* YScAs$_{2}$O$_{8}$ (I-4m2): GW (G₀W₀@r2SCAN) computed band-gap energy 6.96 eV
* Zr$_{6}$MgO$_{12}$ (R-3): HSE06 computed band-gap energy 0.00 eV